Computed values

| Crystal | Symmetry | System | Method | Result |
|---|---|---|---|---|
| TiVCl4 | P2/m | - | r²SCAN+U+rVV10 | ΔEf -1.75 eV/atom |
| LiTiRhSn | F-43m | - | DFT (r2SCAN) | V/N 15.3 A^3/atom |
| NaSr2GdTe4 | I4/mmm | - | hybrid DFT (HSE06) | magnetic moment per atom 0.00 μB per atom |
| Rb2PoBr6 | Fm-3m | compare: elements | DFT (LDA) | LDA equilibrium volume 32.50 A^3/atom; energy of formation ΔEf (DFT-LDA) -1.094 eV/atom |
| MnOs | Pmma | - | DFT (r2SCAN) | ΔEf -0.06 eV/atom |
| BaSrCaBr6 | P312 | - | optB88-vdW | V/N 37.8 A^3/atom |
| CsNa2Pb2F7 | I4/mmm | - | DFT (r2SCAN) | density 5.18 g/cm3; energy relative to competing phases 64 meV atom⁻¹; crystal binding energy relative to isolated atoms 3.91 eV/atom |
| TlPd2MoF6 | Fm-3m | - | r²SCAN+U | density 6.64 g/cm3; energy relative to competing phases 650 meV atom⁻¹ |